Q: What does SCAN+rVV10 give for Rh substituting for Li (site 2 of 2) in hexagonal LiO [P63/mmc] (1 in 16)?
A: The largest spin moment on one atom is 0.357 μB.